crystal  symmetry  system  theory  remark  result
reaction TaCp2* → Ta(cyclo[CCHCHCHCH])(Cp)* + H* on N-terminated ε-TaN(10-11)  -  -  RPBE//rev-vdW-DF2  the barrier may be too low, as DFT didn't follow the whole path; the barrier may be far too high, as the path may not begin at the reactant's lowest pose  activation barrier from the adsorbed reactant 0.65 eV
α-cristobalite SiO2(101) with 4.9 Si-CH3 per nm²  -  O atom (in O4Ru; bonded to Ru, and to C of the surface) of reacted RuO4 (turned into CH3O4Ru (with CH3 from the slab, on Si)), coverage 0.61 per nm²  r2SCAN+rVV10  other products may be lower  bond length O-Ru 1.87 Å; bond length O-C (to the surface) 1.42 Å; height above the adsorbate-free surface's top heavy atom 1.8 Å
gas-phase dissociation AsH(NEt2)2 → AsH(NEt2) + NEt2  -  -  PBE0-D3(BJ)//ωB97X-D3(BJ)  not checked against measurements  bond dissociation energy at 0 K 2.09 eV
amorphous HfAl2O5  -  one triplet O2 molecule, at one cell's lowest site, centred 2.04 Å from the nearest atom of the undisturbed glass, closest contact O to O 2.21 Å, at rest  r2SCAN+rVV10  a learned potential made the glass; bonds of the glass change; the search can miss sites where the gas takes an electron or reacts; the gas is partly an ion, which semilocal DFT favours; some of the gas's spin passes to the glass  harmonic wavenumber of the guest with the glass held still (highest mode) 1410 cm-1; harmonic wavenumber of the guest with the glass held still (2nd highest mode) 370 cm-1; harmonic wavenumber of the guest with the glass held still (3rd highest mode) 310 cm-1; harmonic wavenumber of the guest with the glass held still (4th highest mode) 250 cm-1; harmonic wavenumber of the guest with the glass held still (5th highest mode) 240 cm-1; harmonic wavenumber of the guest with the glass held still (6th highest mode) 180 cm-1
Ru(dmbd)(CO)3 adsorbed on Ru(10-15) precovered with 1.2 dmbd per nm²  -  1.69 nm² cell, dmbd: 2,3-dimethylbutadiene  rev-vdW-DF2  an adsorbed state may be short-lived  net Bader charge on the adsorbate -1.61 e; work function change on adsorption 0.12 eV; highest harmonic wavenumber of the adsorbate 3093 cm-1
bimolecular oxidative-addition reaction between PtCl2(CO)(g) and HBr(g) producing PtHBrCl2(CO)(g)  -  -  ωB97X-D3(BJ)  -  Br-H distance (broken bond, in the product) 2.79 Å; Br-H Mayer bond order (broken bond, in the product) 0.06; Pt-Br distance (new bond in the product) 2.42 Å; Pt-Br Mayer bond order (new bond in the product) 0.77; Pt-H distance (new bond in the product) 1.51 Å; Pt-H Mayer bond order (new bond in the product) 0.89
reactant complex (RC) for the ligand-exchange reaction TiHI3 + BH3 → TiH2I2 + BH2I in the gas phase  -  total electron spin 0  ωB97X-D3(BJ)  -  H-B Mayer bond order (additional bond between the two reactants) 0.65; total Hirshfeld charge on the first reactant's atoms 0.10 e
the gas-phase reaction Mo(MeCp)(CO)(NO) + Si(OH)(CH3)(OSiH3)2 → MoH(OSi(CH3)(OSiH3)2)(MeCp)(CO)(NO)  -  second reactant: a molecular model of a silanol beside a methyl; surface modeled: a low-k organosilicate  ωB97X-D3(BJ)  -  Hirshfeld charge on the Mo in the first reactant 0.43 e; H-O distance (reacting bond in the second reactant) 0.96 Å; H-O Mayer bond order (reacting bond in the second reactant) 0.93
3R-MoS2  R3m  Sc on Mo's site  G₀W₀@r2SCAN + r2SCAN+rVV10 relaxation energies  less sure for a partly filled d or f shell; not converged with the cell's size; not checked against measurements  transition level above valence band (-1/-2) 0.88 eV
rearranged form of fluorinated α-Al2O3(1-102), with terminal F and bridging F, after replacing 0.8 O per nm² by 2 F each  -  cell area 1.22 nm²  r2SCAN+rVV10  a rebuilt layer, which a real surface needn't reach  highest occupied level of the slab's upper half (relative to vacuum) -9.19 eV; lowest unoccupied level of the slab's upper half (relative to vacuum) -3.03 eV
4H-silicon carbide  -  Mg–Si complex (Mg_Si–Si_C), on the quasi-cubic site of C and the quasi-cubic site of Si, net spin 1 μB at charge +3 and 2 μB at charge +2  HISS  it has rearranged away from the named sites; one charge is never the lowest (negative U); such values missed their lab check  vertical emission energy if radiative (electron capture at charge +3) 1.40 eV; vertical photoionization energy (electron release from charge +2) 2.74 eV; vertical emission energy if radiative (hole capture at charge +2) 0.94 eV; vertical photoionization energy (hole release from charge +3) 2.29 eV
Y2Si2O7 in the amorphous state  -  one H2O molecule, min.-energy site, 1 cell, d(center–nearest atom) = 2.55 Å in pristine glass, min. contact d(H···O) = 1.66 Å  r2SCAN on r2SCAN+rVV10 geometries  not checked against measurements; a learned potential made the glass; for the intact gas, which may also react with the glass  solution energy (from the free gas, negative if bound) -0.98 eV
α-beryllium oxide  -  Li substitutional on Be, spin state with total moment 2 μB for defect charge +1 and 1 μB for defect charge 0  r²SCAN  one charge would lose its carrier to a band; depends on the cell's size  mass-weighted displacement ΔQ between the charge states (+1/0) 0.71 amu^½ Å; largest displacement of an atom between the charge states (+1/0) 0.17 Å
exchange reaction SiBr4(g) + SiCl4(g) → SiBr3Cl(g) + SiBrCl3(g)  -  -  ωB97X-D3(BJ)  -  Si-Cl distance (new bond in the first product) 2.02 Å; Si-Cl Mayer bond order (new bond in the first product) 1.26; Hirshfeld charge on the Si in the first product 0.28 e; Si-Br distance (new bond in the second product) 2.18 Å; Si-Br Mayer bond order (new bond in the second product) 1.25; Hirshfeld charge on the Si in the second product 0.32 e
amorphous indium-zinc oxide (5:1 In:Zn)  -  O atom (bonded to 2 In and 2 Zn; 3.73 Å from the defect) at interstitial H (charge -1; as a hydroxyl; nearest metals Zn at 2.5 Å, In at 2.6 Å, In at 2.9 Å, In at 2.9 Å and In at 3.0 Å)  r²SCAN  not checked against measurements; a learned potential made the glass; it may ionize in a larger cell; metals trap two of the electrons, and in HSE06 such forms are almost never as stable as charge +1; without the cell's charged background, about 0.2 eV higher per unit of positive charge; with the core hole its sign may differ  initial-state O 1s binding-energy shift (relative to its element's mean in the defect-free film) -0.27 eV; initial-state O 1s binding-energy shift (relative to the same atom without the defect) -0.02 eV
bare monoclinic ZrO2(-111)  -  F atom (bonded to B, and to Zr of the surface; one of 2 alike) of intact adsorbed BF3, coverage 0.75 per nm²  r2SCAN ΔSCF on r2SCAN+rVV10 geometries  not checked against measurements  core-level F 1s binding-energy shift (relative to F bonded to B in gaseous BF3) -3.66 eV; initial-state part of the F 1s shift (relative to F bonded to B in gaseous BF3) -1.26 eV; final-state (screening) part of the F 1s shift (relative to F bonded to B in gaseous BF3) -2.40 eV
monoclinic HfO2  P21/c  Lu on Hf's site next to Sc on Hf's site, charge -1, spin 1/2, about C1 symmetry, nucleus: O with 3 Hf at 2.04 to 2.19 Å, 2.71 Å from the atom with the most spin  r2SCAN on HSE06 geometries  this charge is never the stable one; the sign means little, as η is near 1  quadrupole coupling eQVzz/h of ¹⁷O -1.63 MHz
elementary step SiH3Cl* → SiH2Cl* + H* on the Ni/Si-terminated NiSi(111) surface precovered by 1.9 acac nm⁻²  -  1.54 nm² cell, acac: acetylacetonate  RPBE//rev-vdW-DF2  not checked against measurements  reaction energy (each species adsorbed separately) -0.79 eV
amorphous In-Ga-Zn oxide (In:Ga:Zn = 4:1:1)  -  O atom (neighbours Ga at 1.90 Å (which has 5 O), Zn at 2.05 Å (4 O), Zn at 2.06 Å (4 O), In at 2.16 Å (7 O)), defect-free, quenched sample 6, 1 eV broadening, energy scale calibrated to ZnO's measured peak  LAK with a full core hole on r2SCAN geometries  such values missed their lab check; a learned potential made the glass  onset of the O K-edge absorption (where the cross-section reaches 0.25 Mb) 532.01 eV; centroid of the O K-edge absorption (over 528 to 548 eV) 538.63 eV; peak energy of the O K-edge absorption (1st of 5 peaks) 533.5 eV; peak energy of the O K-edge absorption (2nd of 5 peaks) 536.0 eV; peak energy of the O K-edge absorption (3rd of 5 peaks) 539.3 eV; peak energy of the O K-edge absorption (4th of 5 peaks) 541.7 eV
HF/m-WO3(001) at a coverage of 0.9 HF per nm², starting from the clean surface  -  cell area 1.08 nm²  HSE06//r2SCAN+rVV10  -  shift of the vacuum level from the unmodified surface (against the potential deep in the slab) 0.00 eV
an As vacancy near the interface of Al2O3 on As-terminated In0.5Ga0.5As(001)  -  1.1 Å into the In0.5Ga0.5As from interface 1, the upper As-terminated (001) face of In0.5Ga0.5As against Al2O3, at a site bonded to 1 Al + 1 Ga + 1 In  r²SCAN  one site in one model; shallow levels aren't counted  stable charge across the gap of In0.5Ga0.5As 1 e
reaction Hf(CH3O)(MeCp)2(CH3)* → Hf(cyclo[C(CH2)CHCHCHCH])(CH3O)(MeCp)(CH3)* + H* on Si-terminated HfSi(210) (axes b < c < a)  -  -  harmonic transition-state theory on r2SCAN+rVV10//rev-vdW-DF2  the same calculation in rev-vdW-DF2 missed its lab check on barriers  log10 of the forward rate constant in s⁻¹ (200 °C) 3.3; log10 of the forward rate constant in s⁻¹ (300 °C) 4.9; log10 of the forward rate constant in s⁻¹ (400 °C) 6.1; log10 of the reaction probability per collision from the gas (300 °C) 0.0
the first transition state in the aqueous cleavage of the Ge-Ge bond of Ge(GeH3)(OH)F-GeH3 (a cluster model of germanium) by F⁻  -  3 further explicit waters, etchant at 1 mol/L, associative path; at this point: Ge-F forms  B3LYP-D4/C-PCM  -  Ge-Ge distance (bond to the leaving group) 2.453 Å; magnitude of the imaginary frequency 57 cm-1; Ge-F distance (forming bond) 2.983 Å; angle between the forming bond and the bond to the leaving group 85 degrees
exchange reaction Pt(CH2CHCH2)2(g) + BH3(g) → PtH(CH2CHCH2)(g) + BH2CH2CHCH2(g)  -  -  ωB97X-D3(BJ)  -  Pt-H distance (new bond in the first product) 1.61 Å; Pt-H Mayer bond order (new bond in the first product) 0.93; Hirshfeld charge on the Pt in the first product 0.15 e; B-C distance (new bond in the second product) 1.57 Å; B-C Mayer bond order (new bond in the second product) 1.07; Hirshfeld charge on the B in the second product 0.10 e